First-principles data

Formula  Symmetry  Functional  Result
Tl3B3S10  P-1  r2SCAN meta-GGA  r2SCAN gap without the coupling 2.15 eV
C12H8MnN10  P-1  r2SCAN+rVV10 shifted to the HSE06 gap  refractive index at long wavelengths 1.74; electronic permittivity 3.04; refractive index at 589 nm 1.78; birefringence at long wavelengths 0.329; birefringence at 589 nm 0.352; Abbe number 30